First-principles data

| Crystal | Symmetry | System | Functional | Remark | Result |
|---|---|---|---|---|---|
| AgAl3Ni2 | P3m1, No. 156 | - | mBEEF | - | average DOS within approximately ±0.4 eV of the Fermi level 0.463 states/eV per atom |
| Ga3Mg3Ru2 | P-62m, No. 189 | Co_Ru, substituted fraction x = 1/6 | r2SCAN | - | unit-cell edge length a 7.070 Å; lattice constant c 2.976 Å; mean distance between the dopant and its 11 nearest neighbours 2.669 Å; relative change in mean atomic volume -1.350 % |
| Co3Fe2 | R-3m, No. 166 | - | PBEsol | not the ground state | volume 11 Å³/atom |
| V2Cr2GaSe8 | Imm2 | (110) surface, 5.0 Å film | r2SCAN+rVV10 | - | magnetic moment per atom 0.7 μ_B/atom |
| Ir3Rh | P6_3/mmc, No. 194 | (0001) facet, slab thickness = 11.0 Å | r2SCAN+rVV10 | - | work function Φ 5.7 eV |
| GeMg2 | P4/nmm, No. 129 | Pb_Mg (12-fold site), substituted fraction x = 1/16 | HSE06 | - | average DOS within approximately ±0.4 eV of the Fermi level 0.211 states/eV per atom |
| Hf5Ti3C8 | Cm | - | PBEsol | - | average DOS within approximately ±0.4 eV of the Fermi level 0.162 states/eV per atom |
| Ge2MgO5 | C2/c, No. 15 | - | rigid-ion Morse (force field) | - | volume 11 Å³/atom |
| Cs4O4Ru | C2/m, No. 12 | (010) facet, slab thickness = 13.2 Å | r2SCAN+rVV10 | - | magnetic moment per atom 0.2 μ_B/atom |
| NbSnTi2 | Fm-3m, No. 225 | V_Ti^0, cell size N_atoms = 32 | r2SCAN-L | - | average DOS within approximately ±0.4 eV of the Fermi level 0.838 states/eV per atom |
| Ag2S2Sr | P-3m1, No. 164 | Na_Sr, substituted fraction x = 1/9 | HSE06 | - | substitution energy E_sub 3.6 eV |
| S2SnZn | Cm, No. 8 | 2D form, layer count 1 | r2SCAN+D3(BJ) | doubtful | ionization energy 6.1 eV |
| CuInS3Sn | Ama2, No. 40 | - | PBEsol | - | formation energy per atom -0.4 eV atom⁻¹ |
| HfN6TiZr4 | P3m1, No. 156 | Sn_Zr (site 1 of 4), substituted fraction x = 1/16 | PBEsol | - | average DOS within approximately ±0.4 eV of the Fermi level 0.353 states/eV per atom |
| Al7As4InP4 | Pm, No. 6 | V_P^0 (site 4 of 4), cell size N_atoms = 32 | LDA | - | calculated ε(lowest unoccupied) − ε(highest occupied) 0.000 eV |
| A15 GeMo3 | - | V_Ge^0, germanium-rich, 32 atoms/cell | SCAN | doubtful: it includes the strain energy of another functional's geometry | formation energy E_f 3.0 eV |
| HfSe2Te2Ti | P3m1, No. 156 | Sb_Te (site 1 of 4), substituted fraction x = 1/12 | optB88-vdW | - | average DOS within approximately ±0.4 eV of the Fermi level 0.428 states/eV per atom |
| GaIn8Si | P1, No. 1 | - | PBEsol | doubtful: the cell and its end members may not have kept one structure | ΔH_mix relative to In4Ga (P-1) and In4Si (P-1) 7.759 meV atom⁻¹ |
| FeNZr3 | Cmcm, No. 63 | - | PET-OMat-S (machine-learned potential) | - | bulk modulus B0 147 GPa |
| AlCsH2 | Cmcm, No. 63 | - | LDA | - | calculated minimum vertical band gap 0.774 eV |
| BiO6Pb2Ru | - | (001) thin film, film thickness ~8 Å, plane indexed on the ordered lattice | LDA | not the ground state | work function Φ 4.4 eV |
| GaMg2N4Sb | Pmc2_1, No. 26 | - | optB88-vdW | - | electron band mass 0.15 mₑ |
| Ca2Cu3MgSn4 | C222, No. 21 | Ni_Cu (8-fold site), substituted fraction x = 1/9 | PBEsol | - | average DOS within approximately ±0.4 eV of the Fermi level 0.383 states/eV per atom |
| As3Ca5 | P6_3/mcm, No. 193 | Si_As, doped with 8.33% silicon | r2SCAN | - | average DOS within approximately ±0.4 eV of the Fermi level 0.229 states/eV per atom |
| Na2ScSe4Y | P2/m, No. 10 | V_Y^0, cell size N_atoms = 32 | LDA | doubtful: the moment doesn't fit the electron count, so bands are partly filled on this k-mesh | net spin magnetic moment per cell 1.97 μB; largest local magnetic moment (spin contribution) 0.350 μB |
| Ag5O6Pb2 | P-31m, No. 162 | O_i^0, 39-atom cell, chemical potentials of the pure elements | MACE-MPA-0 (machine-learned potential) | - | formation energy E_f 0.6 eV |
| Ni5O8 | C2/m, No. 12 | - | PBEsol | not the ground state; doubtful | lowest optical phonon frequency at Γ (imaginary shown as negative) 175.1 cm-1 |
| Na2O6TeTi | R-3, No. 148 | (11-20) facet, slab thickness = 8.1 Å | HSE06 | - | ionization energy 7.7 eV |
| Na2Nb2SSe3 | P3m1, No. 156 | H_i^0, 32-atom cell, chemical potentials of the pure elements | PBEsol | - | formation energy E_f 0.5 eV |
| Ga3Mn | P4_2/mnm, No. 136 | (100) facet, slab thickness = 9.2 Å | r2SCAN | - | average DOS within approximately ±0.2 eV of the Fermi level 0.406 states/eV per atom; DOS spin polarization near EF 24.83 %; largest local magnetic moment (spin contribution) 4.197 μB |
| V2MoSi | P42/mmc | Cr substituting for V, 1 in 16 | HSE06 | doubtful: the average over energy may be far from the value at the Fermi level itself, and can even change the other way | average DOS within approximately ±0.4 eV of the Fermi level 0.357 states/eV per atom |
| ordered Ga0.625Al0.375Sb | Cmm2, No. 35 | Si_Sb (next to 3 Al and 1 Ga), substituted fraction x = 1/16 | HSE06 | doubtful: it includes the strain energy of another functional's geometry | substitution energy E_sub 1.4 eV |